Computed values

| Compound | Space group | System | Theory | Ground-state partial charge on yttrium from Bader analysis [e] | Bader charge difference Δq of Y (defective minus pristine crystal) [e] |
|---|---|---|---|---|---|
| cubic Y2O3 | Ia-3 | Si on Y's site next to interstitial O, charge +1, on the Y site with 6 O at 2.25 to 2.33 Å, atom: Y with 7 O at 2.23 to 2.62 Å, 2.6 Å from the defect | DFT-r2SCAN | 2.21 | 0.01 |